First-principles data

DFT (PBEsol) predicts that monoclinic La4Ga2SiGe5 in C2, No. 5 has a density of states N(E) averaged over approximately EF ± 0.4 eV of 0.444 states/eV per atom and a maximum phonon frequency at Γ (simulation cell) of 334.4 cm-1. r2SCAN+D3(BJ)-ATM predicts that Sn3Si2Ge2C3 in Cm has a density of states N(E) averaged over approximately EF ± 0.4 eV of 0.168 states/eV per atom. vdW-DF-cx gives stannite Cu2ZnGeSe4 in I-42m a density of states N(E) averaged over approximately EF ± 0.4 eV of 0.120 states/eV per atom. r2SCAN+SOC predicts that MgIn2Ru3Ir3Sn3 in Imm2 has a density of states N(E) averaged over approximately EF ± 0.4 eV of 0.262 states/eV per atom and a ΔH_mix relative to MgRuIrSn (F-43m) and InRuIrSn (F-43m) of -26.51 meV per atom. DFT (PBEsol) gives cubic Sc3GeC in Pm-3m, No. 221 a density of states N(E) averaged over approximately EF ± 0.4 eV of 0.439 states/eV per atom and a maximum phonon frequency at Γ (simulation cell) of 577.2 cm-1. vdW-DF-C09 gives Sc3Zr in I4/mmm a density of states N(E) averaged over approximately EF ± 0.4 eV of 1.550 states/eV per atom. r2SCAN meta-GGA predicts that ZrSnSe2Te2 in Pm has a density of states N(E) averaged over approximately EF ± 0.4 eV of 0.274 states/eV per atom. DFT-LDA gives tetragonal Sc8Zr2ZnHg intermetallic in I4/mmm, No. 139 a density of states N(E) averaged over approximately EF ± 0.4 eV of 1.305 states/eV per atom. DFT (PBEsol) predicts that tetragonal BaCa5Ga2O2 (barium calcium gallium oxide) in I4/mmm, No. 139 has a density of states N(E) averaged over approximately EF ± 0.4 eV of 0.465 states/eV per atom, a Voigt–Reuss–Hill shear modulus of 33.06 GPa, an E_VRH of 81.23 GPa, a maximum phonon frequency at Γ (simulation cell) of 341.6 cm-1, a VRH Poisson's ratio of 0.229 and a longitudinal acoustic velocity (polycrystalline average) of 5.016 km/s. PBEsol+D3(BJ) gives Mg6Ga3Si2Ge in C2 (-1.6% biaxial strain in the (001) plane) a density of states N(E) averaged over approximately EF ± 0.4 eV of 0.222 states/eV per atom. r2SCAN+D3(BJ) gives 3R-tantalum diselenide in R3m, No. 160 a density of states N(E) averaged over approximately EF ± 0.4 eV of 0.628 states/eV per atom. DFT-LDA predicts that monoclinic Zr3Te2S2Se2 in Cm, No. 8 has a density of states N(E) averaged over approximately EF ± 0.4 eV of 0.235 states/eV per atom. MS2 gives orthorhombic TaPd3 intermetallic in Fmmm, No. 69 a density of states N(E) averaged over approximately EF ± 0.4 eV of 0.386 states/eV per atom. vdW-DF3-opt1 predicts that W2Re2TeSSe6 in Pm has a density of states N(E) averaged over approximately EF ± 0.4 eV of 0.375 states/eV per atom. SCAN gives W4V2CN5 in P3m1 (on the lattice of Nb4V2CN5) a density of states N(E) averaged over approximately EF ± 0.4 eV of 0.563 states/eV per atom. MS-PBEl gives orthorhombic Y3Au3Ag3Al2Ga in Imm2, No. 44 (+3.6% uniaxial strain parallel to [001]) a density of states N(E) averaged over approximately EF ± 0.4 eV of 0.366 states/eV per atom, a strain energy of 4.129 meV per atom and a σ (uniaxial, tension positive) of 1.587 GPa. DFT-LDA gives HfTi2Fe6Sn3 in Immm a density of states N(E) averaged over approximately EF ± 0.4 eV of 0.580 states/eV per atom. r2SCAN meta-GGA predicts that orthorhombic Ba6NaCd2In3 intermetallic in Immm, No. 71 (ε_biax = -1% in the (010) plane) has a density of states N(E) averaged over approximately EF ± 0.4 eV of 0.771 states/eV per atom, a strain energy of 0.770 meV per atom and an average in-plane stress (tensile positive) of -0.351 GPa. r2SCAN+SOC predicts that orthorhombic MgIn2Hf3Ir6 intermetallic in Immm, No. 71 has a density of states N(E) averaged over approximately EF ± 0.4 eV of 0.246 states/eV per atom. SOGGA gives hexagonal In3V2NiSe6 (indium vanadium nickel selenide) in P-62m, No. 189 a density of states N(E) averaged over approximately EF ± 0.4 eV of 0.727 states/eV per atom, a spin polarisation near the Fermi level of 22.21 % and a maximum site-projected spin moment of 0.879 μB. DFT (PBEsol) gives AuAg in Pmma a density of states N(E) averaged over approximately EF ± 0.4 eV of 0.277 states/eV per atom. DFT-LDA predicts that trigonal ZrTa2Rh9 intermetallic in P-3m1, No. 164 (-2% uniaxial strain parallel to [11-20]) has a density of states N(E) averaged over approximately EF ± 0.4 eV of 0.705 states/eV per atom. DFT-LDA gives tetragonal LiRb2N (lithium rubidium nitride) in P-4m2, No. 115 a density of states N(E) averaged over approximately EF ± 0.4 eV of 0.600 states/eV per atom. DFT (PBEsol) gives tetragonal Cs2CoCl4F2 in I4/mmm, No. 139 a density of states N(E) averaged over approximately EF ± 0.4 eV of 0.615 states/eV per atom, a spin polarisation near the Fermi level of -65.77 % and a maximum site-projected spin moment of 0.791 μB.